Calculated properties

crystal; system; theory; remark; specific resistance added to the clean boundary's [fΩ m²]; specific resistance [fΩ m²]; mean electron reflection probability [%]; Landauer conductance per area [×10¹⁵ S/m²]
Ta-decorated Σ3(112)/[1-10] STGB in fcc-Ir; on Ir sites, solute coverage 1.38 atoms/nm²; PBEsol + Landauer transport; "the same calculation in r2SCAN missed its lab check on pure metals' clean boundaries; the solute hardly binds there; the solute's site lies off the boundary plane; may not be converged"; 0.069; 0.631; 56.0; 0.8862